Simulation summary

Crystal & Case & Method & Remark & ΔE$_{mix}$ vs. isostructural 2D TiSe$_{2}$ and 2D ZrSe$_{2}$ [meV atom⁻¹] \\
\hline
ZrTiSe$_{4}$ & isolated sheet & GFN1-xTB (tight binding) & doubtful: the cell and its end members may not have kept one structure & -51.40 \\
Zr$_{3}$TiSe$_{8}$ & isolated sheet & DFT-PBEsol & doubtful: the cell and its end members may not have kept one structure & 15.51 \\